{"compound": "monoclinic Ba2SiSe5", "space_group": "Cm", "method": "optB88-vdW", "formation energy per atom [eV/atom]": -1.25}
{"compound": "TaW2", "space_group": "Cmme", "method": "hybrid DFT (HSE06)", "remark": "doubtful: it includes the strain energy of another functional's geometry", "formation energy per atom [eV/atom]": -0.03}